Calculated properties

Crystal, System, Functional, Remark, Core-level Ru 3d5/2 binding-energy shift (relative to the substrate's own line) [eV], Initial-state part of the Ru 3d5/2 shift (relative to the substrate's own line) [eV], Final-state (screening) part of the Ru 3d5/2 shift (relative to the substrate's own line) [eV]
clean RuAl(110), "surface Ru atom (bonded to 6 Al and 4 Ru, and to C and Al of the adsorbate; 0.1 Å above the adsorbate-free surface's top heavy atom) beside reacted AlMe2(OiPr) (split into C4H10AlO (on Al and Ru) and CH3 (on Ru)), adsorbed at an areal density of 1.00/nm²", r²SCAN ΔSCF on r²SCAN+rVV10 geometries, "its lab check passed, but had no case like this; other products may be lower", 0.22, 0.21, 0.01